{"formula": "α-cristobalite SiO2(101) with 4.9 single silanols per nm²", "case": "reaction O-SiH3* + HCOOH → O-SiH2(O2CH)* + H2 (co-reactant's ligand exchange; following O-H* + SiH3(NiPr2) → O-SiH3* + HNiPr2; the grafted Si is bonded to one O of the surface), 1.63 nm² cell", "xc": "RPBE//r2SCAN+rVV10", "remark": "not checked against measurements", "E_ads before reaction (negative = bound) [eV]": -0.32, "reaction energy after byproduct desorption, relative to the separated reactants [eV]": -0.50, "energy of reaction ΔE_r at the most favourable site studied (reactants and products both separated) [eV]": -0.76, "ΔE_rxn from separated reactants to products still adsorbed on the surface [eV]": -0.48, "desorption energy of the gas-phase product [eV]": -0.02}
{"formula": "H-terminated Ge(100)-(2×1) (one H per dimer atom)", "case": "etch step F2(g) → 2 F (together on a further Ge), with the surface's Ge-Ge parted (the first reaction of F2 near the Ge-Ge dimer bond of (*Ge)2(*GeH)GeF), computational cell spanning 1.28 nm² in the surface plane", "xc": "RPBE//r2SCAN+rVV10", "remark": "not checked against measurements; a state is metallic, and so sensitive to the k-mesh; a state may be no true minimum; a structure isn't fully relaxed", "E_ads of the reactant (negative if bound) [eV]": -0.09}
{"formula": "H-covered Si(110) with one adatom bound to each topmost Si", "case": "etch step (*Si)(*SiH)2Si(OCH3) + H2O(g) → (*Si)(*SiH)Si(OCH3)(OH) + *SiH2 (H2O breaking the Si-Si chain bond), computational cell spanning 1.25 nm² in the surface plane", "xc": "r2SCAN+rVV10", "remark": "not checked against measurements", "E_ads of the reactant (negative if bound) [eV]": -0.23, "ΔE (separated reactants → product) [eV]": 0.27, "reaction energy at the most favourable site found (product relative to separated reactants) [eV]": 0.19}